wurtzite beryllia (space group #186), antimony on the beryllium site / DFT (r2SCAN) / local moment on the Sb atom (charge -4, in its PAW sphere): 0.31 μB